Computed values

| Formula | System | Theory | Remark | Zr 3d binding energy shift relative to defect-free bulk in the initial-state approximation (single atom 3.1 Å from the defect centre) [eV] | Zr 3d binding energy shift relative to defect-free bulk in the initial-state approximation (single atom 4.3 Å from the defect centre) [eV] | Zr 3d binding energy shift relative to defect-free bulk in the initial-state approximation (single atom 4.5 Å from the defect centre) [eV] |
|---|---|---|---|---|---|---|
| monoclinic zirconia | Mg_Zr–Ta_Zr, defect charge of -1 | r2SCAN | such values missed their lab check, which had only other elements | -0.07 | -0.35 | -0.34 |